| compound | symmetry | system | theory | result |
|---|---|---|---|---|
| CsYCdSe3 | Cmcm | Co at the Y position | r2SCAN+rVV10 with HSE06 band edges | ZPL energy for electron capture by the 0 charge state 2.13 eV; relaxation energy for electron capture in charge state 0 0.62 eV; mean phonon energy Eph for capture of an electron by the 0 charge state 18 meV; Huang–Rhys factor (lower bound) for electron capture in the 0 charge state 34.2; classical energy barrier to non-radiative electron capture by the defect in charge state 0 0.92 eV; PL band maximum ħω_max for radiative capture of a CBM electron in charge state 0 1.51 eV |
| Bi2Al4O9(021) slab | Pbam | O termination above AlO | r²SCAN | computed surface band gap 3.31 eV |